Formula, System, Theory, Remark, Favoured charge state with the Fermi energy at the 4H-SiC VBM [e], q at EF = E_CBM (4H-SiC) [e]
C-site B near the boundary between SiO2 and polar-face 4H-SiC, "6.4 Å inside 4H-SiC from interface 1, SiO2/4H-SiC on the (0001) Si face", TASK, one site in one model; shallow levels aren't counted, 0.00, -1
an O vacancy with added F near the interface of Al2O3 on 4H-SiC(0001), "0.8 Å into the amorphous Al2O3 from interface 1, the Si face, (0001), of 4H-SiC against Al2O3", HISS, one site in one model; shallow levels aren't counted; includes a wider rearrangement of the stack, 1, -1